dried amorphous SiO₂ surface exposing strained Si sites (free OH density 1.4 nm⁻²), reaction Ge2H6 → GeH2(GeH3)* + H* (opening one of the surface's Si-O bonds), 1.45 nm² of surface per supercell by optB88-vdW//r2SCAN+rVV10 (remark: not checked against measurements; one patch of a glass that a learned potential made; the slab has a lower form) -> ΔE, separated reactants → adsorbed products -1.15 eV
Ni(111) + 1.6 Cl/nm² (adsorbed on the bare surface), periodic surface cell, 0.62 nm² in area by r2SCAN+rVV10 -> average Bader charge of added Cl at an fcc hollow site, bonded to 3 Ni -0.52 e, mean Cl–Ni bond distance for Cl adsorbed in an fcc hollow and coordinated to 3 Ni 2.306 Å
fluorinated monoclinic ZrO2(001), with 7.5 bridging F per nm², surface O atom (bonded to 3 Zr; 1.8 Å below the surface's top heavy atom; one of 4 alike) by r2SCAN+rVV10 -> shortest O–Zr bond 2.05 Å, length of the longest oxygen–zirconium bond 2.23 Å
atomic Ni adsorbed on Al/Ni-terminated NiAl(110) precovered with 2.4 Ni(Cp) per nm², slab area 1.64 × 10⁻¹⁴ cm² per cell by optB88-vdW//rev-vdW-DF2 (remark: the same calculation in rev-vdW-DF2 missed its lab check on clean surfaces) -> E_form relative to bulk Ni 0.52 eV
Mg substituting for Al at the 180° domain wall on (101̄0) in wurtzite AlN, zigzag IDB* under -2% biaxial strain normal to the polar axis, one defect in charge state -1 per 92 Å² of boundary by PBEsol on r2SCAN+rVV10 geometries (remark: not checked against measurements; uncorrected for its images' field, which can attract the wall) -> magnitude of the defect energy difference between the two domains 0.000 eV
TiN (space group Fm3̄m, No. 225), strained along the (100) plane normal, no lateral cell relaxation by DFT (r2SCAN) -> true tensile stress at 1.2% strain 7.03 GPa, true tensile stress at 3% strain 15.6 GPa, true tensile stress at 6% strain 26.1 GPa
isolated Cr atom on free-standing monolayer h-BN with a tetravacancy (one N and its 3 neighbours removed) whose 6 rim sites are occupied by O, adsorption site, 68-atom periodic sheet by r2SCAN+rVV10 -> energy of the highest occupied state referenced to the atom-side vacuum level -3.00 eV, lowest unoccupied eigenvalue aligned to the electrostatic vacuum potential on the atom's side -1.35 eV
gaseous AlBr3(OMe2), name: tribromo(dimethyl ether)aluminium by ωB97X-D3(BJ) -> Hirshfeld partial charge on aluminum 0.34 e, algebraically smallest Hirshfeld charge of an individual bromine atom -0.23 e, most positive Hirshfeld charge on a single Br atom -0.21 e, Hirshfeld charge on the dimethyl ether ligand 0.31 e
wurtzite AlN co-doped with Ca (16.7% of cation sites) and Sn (16.7% of cation sites), cell and ions relaxed to zero stress, single Al₃₂Ca₈Sn₈N₄₈ SQS cell by r2SCAN+rVV10 (remark: not checked against measurements) -> a-axis lattice parameter 3.275 Å, cell parameter c 5.222 Å
Ru (112̄6) surface (space group P6₃/mmc, No. 194), miscut from (0001), without reconstruction by RPBE on rescaled PBEsol geometries (remark: not checked against measurements) -> work function Φ 4.22 eV; vs experiment: Ru (hexagonal close packed, P63/mmc): work function = 4.71 eV
reaction ZrBr3* → ZrBr2* + Br* on Si-terminated ZrSi2(021) (axes c < a < b) by optB88-vdW//rev-vdW-DF2 (remark: this method puts whole depositions too far uphill) -> energy of reaction with all species adsorbed separately -0.05 eV
near-interface O vacancy in the nitrided SiO₂/4H-SiC system on the polar (0001) and (000-1) faces, 5.4 Å into the amorphous SiO2 from interface 2, the C face, (000-1), of 4H-SiC against nitrided SiO2, at a site bonded to 2 Si, Fermi level at the VBM of 4H-SiC, against O2 molecules by DFT (r2SCAN) (remark: one site in one model; a lower state of another sort isn't counted; not checked against measurements) -> E_form(q = +1) 5.92 eV
pair of neutral N and Pb atoms in vacuum, interaction energy as a fraction of the bare internuclear repulsion, lowest state identified by scalar-relativistic r2SCAN (remark: not checked against measurements; lacks spin-orbit coupling, which matters here) -> φ(r = 1.4 Å) 0.00129, φ(r = 1.5 Å) 0.000565, φ(r = 1.6 Å) 7.8e-05, φ(r = 1.8 Å) -0.000414, φ(r = 2 Å) -0.000547
AgAuZn2 (space group Fm-3m) by r2SCAN + SOC + Boltzmann transport (remark: the same calculation in r2SCAN missed its lab check) -> electron mean free path λ at 295 K, from the ρλ product and the phonon-limited resistivity 12.2 nm, λ_e (current-weighted, T = 295 K) 12.9 nm
amorphous Si3N4, reaction Si-N + H2 → Si-H + H-N of one molecule with one Si-N bond, at one 1.79 Å bond picked for a low transition state, with the attacked Si bonded to 4 N, and the leaving N to 3 Si at angles of 108° and 123° to the bond by r2SCAN+rVV10 (remark: this method missed its lab check on reaction energies; a learned potential made the glass) -> Gibbs free energy of reaction at 25 °C with each gas at 1 bar 0.59 eV, Gibbs free energy of reaction at 400 °C with each gas at 1 bar 1.10 eV, Gibbs free energy of reaction at 900 °C with each gas at 1 bar 1.78 eV
the aqueous equilibrium [Zr(OH)4(H2O)2] + H2PO2⁻ + H⁺ ⇌ [Zr(H2PO2)(OH)3(H2O)2] + H2O, ligand, in any protonation state: hypophosphite by PBE0-D3(BJ)/SMD//B3LYP-D4 with 12 explicit outer waters (remark: not checked against measurements, and ωB97M-V/SMD's mean absolute error on binding constants is 1.8 log units) -> logarithm of the equilibrium constant (log_10 K) at 25 °C 9.9